Calculated properties

With evGW@r2SCAN, we obtain for Li2HgSnSeTe3 (space group Cm) (+2.4% uniaxial strain along [010]) a computed minimum vertical band gap of 1.469 eV.
With PET-MAD-S 1.6 (machine-learned potential), we obtain for Ta3P5 (space group Cmcm) a V/N of 18.8 Å³ per atom.